First-principles data

Formula	Space group	Functional	Modulus of rigidity (G) [GPa]	Elastic modulus [GPa]
TaMgLaCaO$_6$	Pc, No. 7	r²SCAN	84	213
Bi$_2$AlGa	I$\bar{4}$2d, No. 122	r2SCAN+rVV10	25	64
MgB$_2$O$_4$ (magnesium metaborate)	Pbcn, No. 60	r²SCAN	25	67
AlGa$_4$Co	I4/mcm, No. 140	GGA-PBEsol	41	109
Sc2WO6	P42/mnm	r²SCAN	94	244
Cu5V2O10	P21/c	r2SCAN+U	38	91
MgY$_3$N	Imma, No. 74	r²SCAN	52	125
V8MoTc2	C2/m	r²SCAN	69	188